Calculated properties

| Crystal | Space group | Functional | Remark | Formation energy referenced to the I4/mcm phases of Hf2Ge and Hf2Al [meV/atom] |
|---|---|---|---|---|
| Hf4AlGe | I422, #97 | PBE | doubtful: it includes the strain energy of another functional's geometry | -21.59 |